The (100) facet of ordered CuTe<sub>0.75</sub>S<sub>0.25</sub> (I-42m) (slab: large) was studied in RPBE (remark: relaxed again to a volume 8% larger than its try's), where its RPBE adsorption energy of H equals -0.12 eV, its ΔE_OOH* (RPBE) equals 4.14 eV and its RPBE adsorption energy of H relative to that of OOH equals -4.26 eV.

Within r²SCAN+rVV10, Be<sub>5</sub>Sb<sub>2</sub>Te<sub>4</sub> (Pnma) is found to have a G-modulus of 41 GPa and a modulus of elasticity in tension of 99 GPa.

La<sub>7</sub>Ti<sub>8</sub>Sb<sub>8</sub>O<sub>48</sub>B (P3) was studied in r²SCAN, where its ρ equals 5.27 g/cm^3, its energy above the lowest-energy combination of other phases equals 47 meV/atom and its E<sub>coh</sub> equals 5.91 eV atom⁻¹.

Mg<sub>6</sub>O<sub>7</sub> (P-3m1) was studied in r²SCAN, where its computed band gap equals 4.0 eV.

SnHf<sub>2</sub>CaS<sub>6</sub> (Pmc2<sub>1</sub>) was studied in r²SCAN+rVV10, where its computed band gap equals 1.2 eV.

Within r²SCAN+rVV10, Ge<sub>3</sub>Se<sub>2</sub>S (P3m1) is found to have a ρ of 5.11 g/cm^3, an energy above the lowest-energy combination of other phases of 73 meV/atom and an E<sub>coh</sub> of 3.63 eV atom⁻¹.

Tl2WO6 (P-1) was studied in HSE06, where its computed smallest direct gap equals 2.30 eV, its ρ equals 9.48 g/cm^3 and its energy above the lowest-energy combination of other phases equals 14 meV/atom.

GaCd<sub>7</sub>Mg<sub>23</sub>AgO<sub>32</sub> (Cm) was studied in r²SCANh, where its computed band-gap energy (incl. SOC) equals 2.37 eV, its ρ equals 4.16 g/cm^3 and its energy above the lowest-energy combination of other phases equals 114 meV/atom.

merenskyite (PdTe<sub>2</sub>) was studied in a learned potential, on slabs that it relaxed and DFT didn't, where its ⟨γ⟩_Wulff (MLIP-relaxed slabs, not DFT-relaxed) equals 0.58 J m⁻², its relative area of the predominant {hkl} family on the equilibrium crystal shape (ECS), from MLIP-optimized slabs without DFT reoptimization equals 34 %, its Wulff shape flatness (MLIP-relaxed slabs, no DFT relaxation) equals 1.52, its Wulff shape elongation (MLIP-relaxed slabs, no DFT relaxation) equals 1 and its Wulff particle sphericity Ψ (surface slabs relaxed by a machine-learning force field, not DFT) equals 0.90.

Within r²SCAN, Ti<sub>3</sub>Rh<sub>2</sub>Se<sub>7</sub>S (Cm) is found to have a total magnetic moment per atom of 0.0 μ_B/atom.

The (10-11) facet of RbTiO<sub>4</sub>H<sub>3</sub> (R-3) was studied in r²SCAN, where its specific surface energy equals 0.2 J m⁻².

Within r²SCAN+rVV10, In<sub>8</sub>Cd<sub>3</sub>HgSe<sub>16</sub> (P-42m) is found to have an incompressibility of 37 GPa.

PdZr<sub>12</sub>C<sub>8</sub>Sb<sub>8</sub> (R-3m) was studied in r²SCAN, where its ρ equals 6.86 g/cm^3, its energy above the lowest-energy combination of other phases equals 57 meV/atom, its E<sub>coh</sub> equals 6.09 eV atom⁻¹ and its DOS at the Fermi level equals 0.26 per eV per atom.

Within r²SCAN+U, Ca7Cu8NiO16 (Amm2) is found to have a G-modulus of 46 GPa and a modulus of elasticity in tension of 122 GPa.

Within r²SCAN, AlKSi<sub>4</sub>Te<sub>10</sub> (I-4) is found to have a total magnetic moment per atom of 0.0 μ_B/atom.

BaSi<sub>2</sub>S<sub>5</sub> (Fd-3m) was studied in r²SCAN, where its G-modulus equals 15 GPa and its modulus of elasticity in tension equals 39 GPa.

Nd<sub>3</sub>As<sub>4</sub>Se<sub>3</sub> (Pm) was studied in r²SCAN+rVV10, where its enthalpy of formation equals -1.5 eV atom⁻¹.

Ga<sub>2</sub>Mn<sub>2</sub>C (P6<sub>3</sub>/mmc) was studied in r²SCAN, where its enthalpy of formation equals -0.1 eV atom⁻¹.

Within r²SCAN, SrLa2ZnO5 (I4/mcm) (no spin) is found to have a computed band gap of 3.7 eV.

Within r²SCAN, Ti<sub>3</sub>CaO<sub>7</sub> (Pnma) is found to have an incompressibility of 47 GPa.

The (210) facet of NbBa<sub>2</sub>TlO<sub>6</sub> (Fm-3m) was studied in r²SCAN, where its specific surface energy equals 1.0 J m⁻².

Within r²SCAN, AlRu<sub>11</sub>CrGe<sub>11</sub> (P3) is found to have a ρ of 9.66 g/cm^3, an energy above the lowest-energy combination of other phases of 51 meV/atom and an E<sub>coh</sub> of 5.24 eV atom⁻¹.

Within r²SCAN, LuHo<sub>3</sub>Pb<sub>4</sub>O<sub>14</sub> (R-3m) (remark: 4f moments left out) is found to have a total magnetic moment per atom of 0.0 μ_B/atom.

Within RPBE, the (10-10) facet of Ti<sub>9</sub>GeAs<sub>8</sub> (P-6m2) is found to have a RPBE adsorption energy of H of -0.37 eV.

Within r²SCAN, Mo<sub>2</sub>W<sub>4</sub>LaN<sub>9</sub> (Amm2) is found to have an incompressibility of 229 GPa.

Within r²SCAN+rVV10, the (0001) facet of InTe<sub>3</sub> (P-3m1) is found to have a specific surface energy of 0.1 J m⁻².

Within r²SCAN+U, Fe<sub>11</sub>Li<sub>7</sub>O<sub>20</sub> (C2/m) is found to have a volume of 10 Å³/atom.

CdLaAsSe (P3m1) was studied in r²SCAN+rVV10, where its incompressibility equals 59 GPa.

Ca2Pd2Ga (Immm) was studied in r²SCAN, where its G-modulus equals 30 GPa and its modulus of elasticity in tension equals 78 GPa.

Cl<sub>i</sub> in Al<sub>3</sub>YO<sub>6</sub> (C2/c) was studied in r²SCAN, against HSE06's band edges, where its position of the defect's donor level below E<sub>CBM</sub> equals 3.82 eV, its depth of the defect's deepest level from the nearer band edge equals 2.57 eV and its acceptor ionisation energy (E<sub>A</sub> − E<sub>V</sub>) equals 2.57 eV.

Within r²SCAN+U, Na3Sc2V3O12 (Ia-3d) is found to have an incompressibility of 81 GPa.

Within r²SCAN, NiAs-type NiBi (P63/mmc) (remark: with spin-orbit coupling) is found to have an energy above the lowest-energy combination of other phases of 85 meV/atom.